| crystal | symmetry | system | theory | remark | E$_{form}$ [eV] |
|---|---|---|---|---|---|
| Cd$_{3}$PbSe$_{3}$Te | Pmm2 | $\mathrm{Va_{Cd}}^{×}$ (next to 2 Se and 2 Te), 32-atom supercell, referenced to the pure elements | OFR2 | doubtful: it includes the strain energy of another functional's geometry | 2.5 |
| Co2Ge | P4/nmm | neutral Ge-on-Co antisite (9-fold site), 24-atom cell, Co-rich | HSE06 | doubtful: it includes the strain energy of another functional's geometry | 1.2 |
| ZnRhCa | C2/m | $\mathrm{Rh_{Zn}}^{×}$, 36-atom supercell, referenced to the pure elements | MACE-MPA-0 (machine-learned potential) | - | 0.0 |
| Mg3RhPt2In3 | P31m | neutral In-on-Pt antisite, 54-atom cell, from the pure elements | rev-vdW-DF2 | doubtful: it includes the strain energy of another functional's geometry | 1.4 |
| Fe$_{2}$ScBa$_{3}$O$_{9}$ | P$\bar{3}$m1 | $\mathrm{Va_{Ba}}^{×}$ (site 2 of 2), 30-atom supercell, referenced to the pure elements | rMS-RPBEl | doubtful: it includes the strain energy of another functional's geometry | 7.4 |
| Al$_{5}$NiPdCa | Imm2 | $\mathrm{Va_{Ni}}^{×}$, 32-atom supercell, referenced to the pure elements | PET-OMat-S (machine-learned potential) | - | 1.8 |
| Zn$_{5}$Ag$_{5}$Ca$_{2}$ | Pmmm | $\mathrm{Va_{Ca}}^{×}$ (next to 10 Ag and 8 Zn), 24-atom supercell, referenced to the pure elements | r²SCAN+rVV10 | - | 2.8 |
| InZnGeN$_{3}$ | P2$_{1}$ | $\mathrm{Zn_{Ge}}^{×}$, 36-atom supercell, referenced to the pure elements | HSE06 | doubtful: it includes the strain energy of another functional's geometry | 4.6 |
| WVS2Se2 | P1, no. 1 | neutral vacancy on the vanadium sublattice (next to 1 S and 5 Se), 24-atom cell, from the pure elements | rVV10 | - | 3.7 |
| ordered Rb$_{0.5}$K$_{1.5}$NaAs | P3m1 | $\mathrm{Na_{K}}^{×}$ (next to 4 As, 3 K, 3 Na and 1 Rb), 32-atom supercell, referenced to the pure elements | HSE06 | doubtful: it includes the strain energy of another functional's geometry | 0.0 |
| Sn$_{3}$Hf$_{5}$ | P6$_{3}$/mcm | $\mathrm{B_{i}}^{×}$, supercell size: 32 atoms, chemical potential limit: Hf-rich | BEEF-vdW | - | -2.2 |
| Y2HfZrN4 | P2/m | neutral Y-on-Hf antisite, 32-atom cell, from the pure elements | r2SCAN | - | 0.1 |
| Sb$_{6}$S$_{4}$Se$_{2}$Te$_{3}$ | - | $\mathrm{Va_{Sb}}^{×}$ (site 5 of 6) in a sheet, 30-atom supercell, referenced to the pure elements | r2SCAN | doubtful: it includes the strain energy of another functional's geometry | 1.6 |
| Al$_{2}$CuMo$_{5}$ | P$\bar{4}$m2 | $\mathrm{Va_{Al}}^{×}$, 32-atom supercell, referenced to the pure elements | r²SCAN+SOC | doubtful: it includes the strain energy of another functional's geometry | 3.4 |
| AlGa$_{2}$In$_{3}$As$_{6}$ | Pm | $\mathrm{Va_{In}}^{×}$ (site 1 of 3), 24-atom supercell, referenced to the pure elements | rMS-RPBEl | doubtful: it includes the strain energy of another functional's geometry | 2.8 |
| La2Zn3MnGe4 | P-4m2 | neutral Mn interstitial, 30-atom cell, from the pure elements | PBEsol | - | 1.8 |
| La$_{3}$Si$_{2}$N$_{3}$O$_{4}$ | I$\bar{4}$m2 | $\mathrm{Cu_{i}}^{×}$, 60-atom supercell, referenced to the pure elements | HSE06 | doubtful: it includes the strain energy of another functional's geometry | 5.4 |
| Al$_{2}$CdS$_{3}$Se | P1 | $\mathrm{Va_{Cd}}^{×}$, 35-atom supercell, referenced to the pure elements | r2SCAN | - | 4.2 |
| ordered Sn$_{0.5}$Si$_{1.5}$GeC | Fmm2 | $\mathrm{Si_{i}}^{×}$, 32-atom supercell, referenced to the pure elements | PET-OMat-S (machine-learned potential) | - | 1.6 |
| InNi$_{6}$Ta | P4/mmm | $\mathrm{In_{Ta}}^{×}$, 32-atom supercell, referenced to the pure elements | r2SCAN | - | 1.6 |
| HfSn2S6 | P-3m1 | neutral Li interstitial, 36-atom cell, from the pure elements | rev-vdW-DF2 | - | -1.8 |
| HfV2P | Cmcm | neutral P vacancy, 24-atom cell, from the pure elements | MS-B86bl | doubtful: it includes the strain energy of another functional's geometry | 5.4 |
| ordered Sc$_{0.5}$In$_{0.125}$Ga$_{0.375}$N | P3m1 | $\mathrm{Va_{N}}^{×}$ (site 3 of 8), 48-atom supercell, referenced to the pure elements | PET-OMat-S (machine-learned potential) | - | 3.7 |
| SnCdSe$_{2}$ | P$\bar{1}$ | $\mathrm{H_{i}}^{×}$, 24-atom supercell, referenced to the pure elements | rev-vdW-DF2 | doubtful: it includes the strain energy of another functional's geometry | 1.5 |
| ordered Hf$_{0.75}$Zr$_{0.25}$S$_{0.5}$Se$_{1.5}$ | - | $\mathrm{Va_{Se}}^{×}$ (site 6 of 6) in a sheet, 36-atom supercell, referenced to the pure elements | r2SCAN | doubtful | 3.5 |
| Hf4RhCu | P4/mmm | neutral Hf vacancy (next to 4 Cu and 9 Hf), 24-atom cell, from the pure elements | MACE-MPA-0 (machine-learned potential) | - | 2.8 |
| Pd$_{2}$MnO$_{6}$ | P$\bar{3}$1m | $\mathrm{Va_{Pd}}^{×}$, 27-atom supercell, referenced to the pure elements | HSE06 | doubtful: it includes the strain energy of another functional's geometry | 6.8 |
| Zn$_{6}$SeTe$_{5}$ | Pm | $\mathrm{Zn_{Te}}^{×}$ (site 2 of 5), 24-atom supercell, referenced to the pure elements | PET-OMAD-S (machine-learned potential) | - | 3.3 |
| Nb$_{2}$TiMgO$_{8}$ | C2 | $\mathrm{Va_{Nb}}^{×}$ (4-fold site), 24-atom supercell, referenced to the pure elements | r2SCAN | - | 16.4 |
| CsFeCl4 | Pnma | neutral Fe vacancy, 24-atom cell, from the pure elements | PBEsol | - | 4.3 |
| Zn$_{6}$S$_{3}$Se$_{2}$Te | Cm | $\mathrm{Va_{S}}^{×}$ (site 1 of 3), 36-atom supercell, referenced to the pure elements | GAM | doubtful: it includes the strain energy of another functional's geometry | 3.0 |
| ordered CdSe$_{0.75}$Te$_{0.25}$ | P3m1 | $\mathrm{Cd_{i}}^{×}$, 48-atom supercell, referenced to the pure elements | r²SCAN+D3(BJ)-ATM | doubtful: it includes the strain energy of another functional's geometry | 1.6 |